DFT results

[WC] TaNi (space group P4/mmm) (remark: without LO-TO splitting): top optical phonon = 242 cm⁻¹
[PBEsol] Ti2ZnN MAX phase (remark: without LO-TO splitting): top optical phonon = 633 cm⁻¹